Calculated properties

the reaction Ti(N(CH3)2)2Cl2* + H* → Ti(N(CH3)2)Cl2* + HN(CH3)2* on Si/Ti-terminated Ti5Si3(0001) by optB88-vdW//rev-vdW-DF2 (remark: this method puts whole depositions too far uphill; the program warned about an electronic state) => reaction energy (each species adsorbed separately) 0.71 eV
Zn2SnO4 (P4122):Al_Zn 6.25%, 1.5×10²¹ cm⁻³, uncharged dopants in a regular array, each next to 6 oxygen atoms, r2SCAN lattice as before doping, point symmetry 2 at the dopant, SOC ignored by HSE06 on r2SCAN geometries (remark: this method missed its lab check) => calculated change in the band gap (undoped host with as many electrons in jellium) -0.165 eV, rise of the absorption edge (undoped host with as many electrons in jellium) 1.274 eV, optical effective mass (undoped host with as many electrons in jellium) 0.440 m_e, unscreened plasma energy (undoped host with as many electrons in jellium) 2.20 eV
wurtzite AlN in P6_3mc, Re_Al, neutral charge state by PBEsol (partly with r2SCAN force constants) + T-matrix (remark: not checked against measurements) => lowest resonant phonon-scattering frequency (sharp or broad, from the scattering phase shifts) 3.4 THz
hydroxylated α-Al2O3(0001) surface with 15.3 bridging OH groups per nm², Cl atom (in Cl5Ga2; bonded to Ga; accepting an H bond from O; Cl-Ga 2.18 Å; one of 2 alike) of the adsorbed product of the step O-H* + Ga2Cl6 → O-Ga2Cl5* + HCl, adsorbed at an areal density of 0.73/nm² by r2SCAN on r2SCAN+rVV10 geometries (remark: the product may have lower forms) => Bader charge of Cl (ground state) -0.60 e, Bader charge of Cl (with the core hole, counting its charge) 0.10 e, adsorbate's gain of Bader electrons with the core hole (which overstates the charge transfer) 0.16, range of the initial-state Cl 2p3/2 shifts over the like atoms (highest less lowest) 0.09 eV
gaseous butyrolactone, name: γ-butyrolactone by G0W0@ωB97X-D3(BJ)//ωB97X-D3(BJ) => binding energy of occupied level 1 (counted from the highest, with levels of like energy grouped) 10.5 eV, binding energy of occupied level 2 (counted from the highest, with levels of like energy grouped) 11.3 eV, binding energy of occupied level 3 (counted from the highest, with levels of like energy grouped) 12.9 eV, binding energy of occupied level 4 (counted from the highest, with levels of like energy grouped) 13.0 eV, binding energy of occupied level 5 (counted from the highest, with levels of like energy grouped) 13.5 eV, binding energy of occupied level 6 (counted from the highest, with levels of like energy grouped) 14.5 eV
CHC overlayer on the Al/Cu-terminated η2-CuAl(001) surface, indexed with b < c < a, supercell area of 1.23 nm² by rev-vdW-DF2 (remark: not checked against measurements) => mean formation energy per adsorbate (0.8 per nm², against CH4(g) and H2(g)) 3.58 eV
interstitially incorporated Zn in amorphous Zn2SiO4, in charge state +2, EF = (E_VBM + E_CBM)/2, averaged over the most favourable site per cell by r2SCAN+rVV10 on r2SCAN geometries (remark: not checked against measurements; a learned potential made the glass) => solution energy (against bulk Zn) -1.23 eV, solution energy (against a free Zn atom) -2.92 eV
SiH(CH3)3* → Si(CH3)3* + H* on Mo(110) already carrying 8.0 × 10¹⁴ Cl adatoms/cm², supercell area of 1.12 nm² by RPBE//rev-vdW-DF2 (remark: the layer rearranges into a higher form than its reference, and a lower one may exist; the clean surface's value is doubtful) => energy of the transition state less that on the clean surface, both relative to the gas 1.15 eV
amorphous indium gallium zinc oxide with an atomic ratio of In:Ga:Zn = 1:4:1, In atom (bonded to 5 O; to 6 O without the defect; 2.39 Å from the defect) at an O vacancy holding one H (charge +1; as H on metal; the missing O was bonded to 1 In, 2 Ga and 1 Zn; nearest metals Ga at 1.8 Å, Zn at 2.1 Å, Ga at 2.3 Å, In at 2.4 Å and Ga at 3.5 Å) by LAK on r2SCAN geometries (remark: such values missed their lab check, which had only other elements; a learned potential made the glass) => quadrupole coupling C_Q of ¹¹⁵In 98 MHz
MgZn7Se8 in F-43m, interstitial Ti, an ordered alloy by DD-RSH-CAM (remark: a lower state may be missing; a charge may not be stable; a further charge may be stable; this method missed its lab check) => highest stable charge 3 e
low-density amorphous structure of InGaZnO4 at 4.75 grams per cubic centimetre, Ga atom (bonded to 4 O; 3.48 Å from the defect) at an O vacancy holding two H (charge 0; as two H on metals; the missing O was bonded to 2 In, 1 Ga and 1 Zn; nearest metals In at 2.0 Å, Ga at 2.3 Å, Zn at 2.6 Å, In at 2.6 Å and Zn at 3.5 Å) by r2SCAN meta-GGA (remark: not checked against measurements; a learned potential made the glass; includes a lasting rearrangement of the glass; with the core hole its sign may differ) => initial-state Ga 1s binding-energy shift (relative to its element's mean in the defect-free film) 0.35 eV, initial-state Ga 1s binding-energy shift (relative to the same atom without the defect) -0.06 eV
fluorine diffusion along the [001]-tilt Σ13 (510) symmetric grain boundary in bcc W by r2SCAN meta-GGA (remark: this method missed its lab check) => activation energy including any defect formation (along [001]) 0.72 eV, activation energy including any defect formation (along [1-50]) 3.71 eV, activation energy in the easiest direction minus the bulk's -0.24 eV, activation energy in the easiest direction minus the bulk's, plus the segregation energy -3.94 eV
β-Ga2O3, Ge_Ga–Zn_Ga, charge +1, spin 1/2, on the Ga site with 4 O at a mean 1.84 Å and the Ga site with 4 O at a mean 1.84 Å, about C1 symmetry, nucleus: Ga with 6 O at 1.93 to 2.07 Å, 2.03 Å from the atom with the most spin by HSE06 hybrid DFT (remark: the isotropic part lacks core polarization) => principal ⁶⁹Ga hyperfine value (smallest in size) -48.4 MHz, principal ⁶⁹Ga hyperfine value (middle in size) -48.6 MHz, principal ⁶⁹Ga hyperfine value (largest in size) -48.9 MHz
amorphous Si4O5N2, one Cl2 molecule, at one cell's bottleneck, in a ring of 7 Si, 3 N and 4 O atoms, centred 2.13 Å from the nearest atom of the undisturbed glass, closest contact Cl to O 2.57 Å, at the transition state by r2SCAN+rVV10 (remark: a learned potential made the glass; for the intact gas, which may also react with the glass) => Bader charge of the molecule -0.03 e, bond length in the molecule 1.952 Å, largest displacement of an atom of the glass 0.81 Å, strain energy of the glass 2.09 eV
bare (111)-oriented copper surface, C atom (in CH3; bonded to 3 H, and to 3 Cu of the surface) of the adsorbed product of the step InMe3 → InMe2* + Me*, adsorbed at an areal density of 1.14/nm² by PBEsol ΔSCF on r2SCAN+rVV10 geometries (remark: not checked against measurements; the product may have lower forms) => core-level C 1s binding-energy shift (relative to C bonded to 3 H and In in gaseous InMe3, after adding the adsorbate-free surface's work function) -0.81 eV
interstitially incorporated Pt in amorphous Ta4N, atom relaxed after insertion at the largest voids, unweighted mean over sites by PBEsol on r2SCAN geometries (remark: the same calculation in r2SCAN missed its lab check; a learned potential made the glass; single hops understate the barrier to diffusion) => barrier of the easiest single hop 2.57 eV, solution energy at the easiest hop's saddle (against bulk Pt) 0.88 eV
isolated Al(ads) at step B (triangular microfacet) of Mg(0001) by transition-state theory on r2SCAN+rVV10 (remark: this method missed its lab check on barriers; the adatom is metastable, as it's lower once it enters or rearranges the surface) => rate per path of hopping along the step's foot (25 °C) 1.7e+08 s⁻¹, rate per path of hopping along the step's foot (100 °C) 1.3e+09 s⁻¹, rate per path of hopping along the step's foot (250 °C) 1.2e+10 s⁻¹, rate per path of hopping along the step's foot (400 °C) 4.4e+10 s⁻¹
diamond (C), Al_C–C_i, charge 0, spin 1/2, about C1 symmetry, nucleus: C with 4 C at 1.48 to 1.60 Å, 2.16 Å from the atom with the most spin by r2SCAN on HSE06 geometries (remark: in a test radical the isotropic part was over 25% off the all-electron value) => isotropic ¹³C hyperfine coupling a 60.4 MHz, axial ¹³C hyperfine coupling b (A∥ = a + 2b) 5.83 MHz
amorphous In-Ga-O with In:Ga = 1:5, O atom (of a hydroxyl; neighbours Ga at 1.90 Å (which has 4 O), Ga at 2.06 Å (5 O); H at 0.977 Å; 0.98 Å from the defect) at interstitial H (charge +1; as a hydroxyl; nearest metals Ga at 2.4 Å, Ga at 2.6 Å, Ga at 2.9 Å, Ga at 2.9 Å and In at 3.1 Å) by r2SCAN meta-GGA (remark: such values missed their lab check; a learned potential made the glass; includes a lasting rearrangement of the glass) => quadrupole coupling C_Q of ¹⁷O 6.40 MHz, field-gradient asymmetry η 0.57
SiO2 on Si(001), Si atom (bonded to 1 Br at 2.22 Å and 3 Si at 2.32 to 2.40 Å; bonded to the added Br; 0.9 Å into the Si from the interface) at a Si dangling bond (backed by three Si, a model of the Pb1 centre) with added Br (charge 0; at the interface) in a stack by HSE06 ΔSCF (remark: atoms' shifts narrowly missed their lab check; one small model of the interface; the frozen core made Si's shifts 12% too large in test molecules) => core-level Si 2p binding-energy shift (relative to the mean line inside the Si without the defect) 0.81 eV
H2(ads) → 2 H(ads) on Ir(211) covered with 1.8 CH2CHCH2 nm⁻², supercell area of 1.09 nm² by optB88-vdW//rev-vdW-DF2 (remark: not checked against measurements; it may split as it lands) => reaction energy (each species adsorbed separately) -1.30 eV
gas-phase conversion of ZrH3Cl to ZrH4 via protonolysis by H2 with release of HCl by collision-limit rate theory on CCSD(T)//ωB97X-D3(BJ) (remark: the same calculation in ωB97M-V missed its lab check on rates; no saddle was found, and the real rate may be far lower) => log10 of an upper bound on the rate constant in cm³ molecule⁻¹ s⁻¹ (100 °C, high-pressure limit) -39.3, log10 of an upper bound on the rate constant in cm³ molecule⁻¹ s⁻¹ (200 °C, high-pressure limit) -32.8, log10 of an upper bound on the rate constant in cm³ molecule⁻¹ s⁻¹ (300 °C, high-pressure limit) -28.7, log10 of an upper bound on the rate constant in cm³ molecule⁻¹ s⁻¹ (400 °C, high-pressure limit) -25.7
reaction Al(N(CH3)2)2Cl* → Al(N(CH3)2)Cl* + N(CH3)2* on Al-terminated D023-ZrAl3(110) by optB88-vdW//rev-vdW-DF2 (remark: this method puts whole depositions too far uphill) => reaction energy (each species adsorbed separately) -0.26 eV
reaction TiCpCl3* → Ti(cyclo[CCHCHCHCH])Cl3* + H* on Al-terminated γ-TiAl(110) precovered with 3.7 CH3CH(CH2)CH3 per nm², supercell area of 1.37 nm² by harmonic transition-state theory on RPBE//rev-vdW-DF2 (remark: the surface itself rearranges; may include the slab's own magnetism; the layer rearranges into a higher form than its reference, and a lower one may exist; may include a further rebuilding of the surface; may be too fast, as any rise to the separated fragments isn't counted) => log10 of the reaction probability per collision from the gas (300 °C, if the layer doesn't block it) -41.2
hydrogen-passivated silicon (110) surface outside the reaction site, reaction SiH2CH3* → SiH* + CH4(g) (elimination from an adsorbed fragment; the group's CH3 leaves with one of its own H atoms) at two bonded surface atoms (Si-SiH2CH3 and Si-H), 1.25 nm² supercell by RPBE//r2SCAN+rVV10 (remark: not checked against measurements) => activation barrier (largest rise from a minimum to a saddle) 2.63 eV
bixbyite In2O3 in Ia-3, C_O–H_i, μ_tot(q = +3) = 0 μB, μ_tot(q = +2) = 1 μB, q = +3 in a metastable atomic configuration by r2SCAN meta-GGA (remark: it has rearranged away from the named sites; one charge is never the lowest (negative U); such values missed their lab check) => relaxation energy (charge +3, from the geometry of charge +2) 0.92 eV, Huang Rhys factor (charge +3, from the geometry of charge +2) 36, effective phonon energy (charge +3, along the +3/+2 configuration coordinate) 22 meV, effective phonon energy (charge +2, along the +3/+2 configuration coordinate) 27 meV
gas-phase dissociation TeCl(SMe)⁺ → TeCl + SMe⁺ (rearranged) by ωB97M-V//ωB97X-D3(BJ) (remark: not checked against measurements) => dissociation energy at 0 K 1.68 eV
lone Sb adatom on an octahedrally coordinated (1T) PtSe2 monolayer by transition-state theory on HSE06//r2SCAN+rVV10 (remark: the same calculation in r2SCAN+rVV10 missed its lab check on barriers; the prefactor is assumed, and may be tenfold off) => rate per path of hopping in the easiest direction (25 °C) 0.0040 s⁻¹, rate per path of hopping in the easiest direction (100 °C) 5.6 s⁻¹, rate per path of hopping in the easiest direction (250 °C) 24000 s⁻¹, rate per path of hopping in the easiest direction (400 °C) 2.6e+06 s⁻¹
hydroxylated rutile SnO2(110), with 4.7 terminal OH and 4.7 bridging OH per nm², reaction O-H* + Si2Cl6 → O-Si(SiCl3)Cl2* + HCl (first ligand exchange; SiCl3 = trichlorosilyl), 1.29 nm² cell by transition-state theory on rev-vdW-DF2//r2SCAN+rVV10 (remark: r2SCAN+rVV10 missed its lab check on barriers; a barrierless path may exist; sensitive to the slab's thickness) => log10 of the rate of crossing the barrier in s⁻¹ (from the gas at 1 Torr, per free site, 100 °C) -1.9, log10 of the rate of crossing the barrier in s⁻¹ (from the gas at 1 Torr, per free site, 200 °C) -1.7, log10 of the rate of crossing the barrier in s⁻¹ (from the gas at 1 Torr, per free site, 300 °C) -1.5, log10 of the rate of crossing the barrier in s⁻¹ (from the gas at 1 Torr, per free site, 400 °C) -1.3, log10 of the rate constant of crossing the barrier in s⁻¹ (from the adsorbed state, 100 °C) 5.9, log10 of the rate constant of crossing the barrier in s⁻¹ (from the adsorbed state, 200 °C) 7.2
gas-phase protolysis Ir(CH2CHCHCH2)Cp + HCl → Ir(CH2CHCHCH2)Cl + CpH by ωB97M-V//ωB97X-D3(BJ) (remark: this method missed its lab check on transition metals' reaction enthalpies) => reaction enthalpy at 298 K 114.2 kJ/mol, Gibbs energy of reaction at 100 °C and 1 bar 95.7 kJ/mol, Gibbs energy of reaction at 200 °C and 1 bar 91.0 kJ/mol, Gibbs energy of reaction at 300 °C and 1 bar 86.7 kJ/mol, Gibbs energy of reaction at 400 °C and 1 bar 82.5 kJ/mol
the reaction Rh(EtCp)(chd)* → Rh(EtCp)* + chd* on Rh(211) precovered with 7.9 O per nm², 1.78 nm² cell, chd: 1,3-cyclohexadiene by rev-vdW-DF2 (remark: the layer rearranges into a higher form than its reference, and a lower one may exist) => Rh-C distance in the transition state (breaking bond) 2.37 Å, magnitude of the transition state's imaginary frequency (rigid slab) 71 cm-1, net Bader charge on the adsorbate in the transition state 0.53 e, zero-point correction to the forward barrier 0.01 eV
first transition state (TS1) for HF2⁻ attack on Ge(OH)3-OGe(OH)3 (a cluster representing GeO2) leading to Ge–O bond rupture in water, no further explicit waters, etchant at 1 mol/L, associative path; at this point: Ge-F forms by B3LYP-D4/C-PCM => Ge-O distance (bond to the leaving group) 1.787 Å, magnitude of the imaginary frequency 67 cm-1, Ge-F distance (forming bond) 2.277 Å, angle between the forming bond and the bond to the leaving group 84 degrees